Simulation summary

crystal, space group, theory, result
Ba2In7Si, "P-4m2, tetragonal", r2SCAN, ħω_p 3.88 eV; Fermi-surface rms average of vF 8.06 ×10⁵ m/s; product of resistivity and mean free path 28.8 ×10⁻¹⁶ Ω m²; minimum plasma frequency 1.57 eV; highest plasma frequency ωp in any direction 4.63 eV; figure of merit ρλ along the optimal transport axis 20.9 ×10⁻¹⁶ Ω m²
BaSrZn, "P4/mmm, tetragonal", r2SCAN, ħω_p 3.11 eV; Fermi-surface rms average of vF 4.56 ×10⁵ m/s; product of resistivity and mean free path 25.1 ×10⁻¹⁶ Ω m²; minimum plasma frequency 1.89 eV; highest plasma frequency ωp in any direction 3.56 eV; figure of merit ρλ along the optimal transport axis 19.2 ×10⁻¹⁶ Ω m²
La3Cu2Ag2, "C2/m, monoclinic", r2SCAN, ħω_p 2.94 eV; Fermi-surface rms average of vF 3.66 ×10⁵ m/s; product of resistivity and mean free path 22.1 ×10⁻¹⁶ Ω m²; minimum plasma frequency 2.45 eV; highest plasma frequency ωp in any direction 3.40 eV; figure of merit ρλ along the optimal transport axis 17.1 ×10⁻¹⁶ Ω m²
Ca2ZrIr4Ge3, "P-4m2, tetragonal", r2SCAN, ħω_p 3.00 eV; Fermi-surface rms average of vF 3.75 ×10⁵ m/s; product of resistivity and mean free path 21.5 ×10⁻¹⁶ Ω m²; minimum plasma frequency 2.08 eV; highest plasma frequency ωp in any direction 3.37 eV; figure of merit ρλ along the optimal transport axis 16.7 ×10⁻¹⁶ Ω m²
Zr3AuZn3, "Imm2, orthorhombic", r2SCAN, ħω_p 3.00 eV; Fermi-surface rms average of vF 3.20 ×10⁵ m/s; product of resistivity and mean free path 18.9 ×10⁻¹⁶ Ω m²; minimum plasma frequency 1.62 eV; highest plasma frequency ωp in any direction 4.08 eV; figure of merit ρλ along the optimal transport axis 10.8 ×10⁻¹⁶ Ω m²
Y2InGa, "P4/mmm, tetragonal", r2SCAN, ħω_p 3.84 eV; Fermi-surface rms average of vF 5.18 ×10⁵ m/s; product of resistivity and mean free path 22.1 ×10⁻¹⁶ Ω m²; minimum plasma frequency 3.18 eV; highest plasma frequency ωp in any direction 4.13 eV; figure of merit ρλ along the optimal transport axis 19.3 ×10⁻¹⁶ Ω m²
Sr2InAl7, "P-4m2, tetragonal", r2SCAN, ħω_p 4.18 eV; Fermi-surface rms average of vF 8.33 ×10⁵ m/s; product of resistivity and mean free path 25.5 ×10⁻¹⁶ Ω m²; minimum plasma frequency 1.99 eV; highest plasma frequency ωp in any direction 4.92 eV; figure of merit ρλ along the optimal transport axis 18.8 ×10⁻¹⁶ Ω m²
MnCoPt3, Cmcm, r2SCAN, ħω_p 5.45 eV; Fermi-surface rms average of vF 5.72 ×10⁵ m/s; product of resistivity and mean free path 10.4 ×10⁻¹⁶ Ω m²; minimum plasma frequency 2.44 eV; highest plasma frequency ωp in any direction 6.48 eV; figure of merit ρλ along the optimal transport axis 7.51 ×10⁻¹⁶ Ω m²
Pr2InGe2, P4/mbm, r2SCAN, ħω_p 3.37 eV; Fermi-surface rms average of vF 5.17 ×10⁵ m/s; product of resistivity and mean free path 23.1 ×10⁻¹⁶ Ω m²; minimum plasma frequency 2.92 eV; highest plasma frequency ωp in any direction 4.13 eV; figure of merit ρλ along the optimal transport axis 15.2 ×10⁻¹⁶ Ω m²
Sc4Nb2Ge3C3, "C2/c, monoclinic", r2SCAN, ħω_p 2.68 eV; Fermi-surface rms average of vF 3.41 ×10⁵ m/s; product of resistivity and mean free path 24.9 ×10⁻¹⁶ Ω m²; minimum plasma frequency 1.65 eV; highest plasma frequency ωp in any direction 3.28 eV; figure of merit ρλ along the optimal transport axis 17.5 ×10⁻¹⁶ Ω m²
Sr3BO5, "I4/mcm, tetragonal", r2SCAN, ħω_p 1.37 eV; Fermi-surface rms average of vF 1.45 ×10⁵ m/s; product of resistivity and mean free path 42.2 ×10⁻¹⁶ Ω m²; minimum plasma frequency 0.98 eV; highest plasma frequency ωp in any direction 1.52 eV; figure of merit ρλ along the optimal transport axis 36.1 ×10⁻¹⁶ Ω m²
BaPtGa4, "Cmcm, orthorhombic", r2SCAN, ħω_p 4.48 eV; Fermi-surface rms average of vF 7.10 ×10⁵ m/s; product of resistivity and mean free path 18.3 ×10⁻¹⁶ Ω m²; minimum plasma frequency 3.32 eV; highest plasma frequency ωp in any direction 5.52 eV; figure of merit ρλ along the optimal transport axis 12.0 ×10⁻¹⁶ Ω m²
PtAlTeO6, "P4_2nm, tetragonal", r2SCAN, ħω_p 2.18 eV; Fermi-surface rms average of vF 2.75 ×10⁵ m/s; product of resistivity and mean free path 29.9 ×10⁻¹⁶ Ω m²; minimum plasma frequency 1.09 eV; highest plasma frequency ωp in any direction 2.55 eV; figure of merit ρλ along the optimal transport axis 21.8 ×10⁻¹⁶ Ω m²
FeNi3, "C2/m, monoclinic", r2SCAN, ħω_p 6.58 eV; Fermi-surface rms average of vF 4.31 ×10⁵ m/s; product of resistivity and mean free path 6.71 ×10⁻¹⁶ Ω m²; minimum plasma frequency 6.02 eV; highest plasma frequency ωp in any direction 7.32 eV; figure of merit ρλ along the optimal transport axis 4.69 ×10⁻¹⁶ Ω m²
Pd2AuBi2, "C2/m, monoclinic", r2SCAN, ħω_p 4.65 eV; Fermi-surface rms average of vF 6.31 ×10⁵ m/s; product of resistivity and mean free path 15.2 ×10⁻¹⁶ Ω m²; minimum plasma frequency 4.47 eV; highest plasma frequency ωp in any direction 4.98 eV; figure of merit ρλ along the optimal transport axis 13.1 ×10⁻¹⁶ Ω m²
MgGa6, P4/mmm, r2SCAN, ħω_p 8.75 eV; Fermi-surface rms average of vF 12.6 ×10⁵ m/s; product of resistivity and mean free path 8.48 ×10⁻¹⁶ Ω m²